{"formula": "C7H2N2S2F3", "sg": "P-1", "xc": "G0W0@r²SCAN", "calculated direct–fundamental quasiparticle gap difference (G₀W₀, electron–hole interaction neglected) [eV]": 0.02}